DFT results

We ran HSE on the Rb3SmP2S8 (10-1) surface [#4] (Rb termination above S, from the bulk band edges) (remark: 4f levels left out) and found that its electron affinity is 1.67 eV.
We ran HSE on the (21-31) surface of Li2BeF4 [R-3] (ending in Li over Li and 3 F, from the bulk band edges) and found that its electron affinity is 0.27 eV.
We ran HSE on the LaScF6 (110) surface [#225] (2 F termination above LaScF2, from the bulk band edges) and found that its electron affinity is 3.08 eV.
We ran HSE on the ordered W0.25Mo0.75Se2 (0001) surface [#187] (Se termination above Mo, Se, Se, Mo, Se, Se and Mo, from the bulk band edges) and found that its electron affinity is 3.94 eV.
We ran HSE on the RbCuO (001) surface [#139] (RbCuO termination above RbCuO, from the bulk band edges) and found that its electron affinity is 1.41 eV.
When the Mg3PdO2(BO3)2 (100) surface [#12] (O termination above Mg, O and B, from the bulk band edges) is calculated with r²SCAN, the electron affinity is 4.89 eV.
When the (122) surface of MgZnSe2 [Pmn21] (ending in MgZnSe2 over MgZnSe2, from the bulk band edges) is calculated with HSE, the electron affinity is 3.49 eV.
When the beta-Sr2VO4 (100) surface (O termination above SrO, V, O, O, V, SrO, O, O, Sr, SrO, SrO, VO, O, O, VO, SrO, SrO, Sr, O and O, from the bulk band edges) is calculated with r²SCAN+U (remark: The ionisation energy lies outside the usual range, so it may be wrong), the electron affinity is 1.93 eV.
We ran r²SCAN on the (111) surface of half-Heusler YNiBi [F-43m] (ending in Bi over Ni, from the bulk band edges) and found that its electron affinity is 4.44 eV.
We ran r²SCAN+U on the NiMnP2O7 (20-1) surface [#5] (O termination above O, a half-occupied layer of NiMnP2O2 and O, from the bulk band edges) and found that its electron affinity is 3.97 eV.
We ran HSE on the (103) surface of LiErO2 [I41/amd] (ending in Er over O, from the bulk band edges) (remark: 4f levels left out) and found that its electron affinity is -1.07 eV.
When the Mg3NiO4 (310) surface [#221] (a half-occupied layer of Mg2O2 termination above MgO (out of MgNiO2) and Mg2O2, from the bulk band edges) is calculated with HSE, the electron affinity is 0.66 eV.
When the (10-11) surface of MgMn(CO3)2 [R-3] (ending in half a plane of MgO2 over CO, from the bulk band edges) is calculated with HSE, the electron affinity is 1.23 eV.
We ran r²SCAN on the YZr4O9 (203) surface [#1] (Zr2O4 termination above YZrO3, from the bulk band edges) and found that its electron affinity is 2.24 eV.
We ran r²SCAN+rVV10 on the Cu2InGaTe2Se2 (11-1) surface [#5] (Se termination above In, from the bulk band edges) and found that its electron affinity is 4.73 eV.
When the SnGeS3 (100) surface [#14] (S termination above Ge, from the bulk band edges) is calculated with HSE, the electron affinity is 3.69 eV.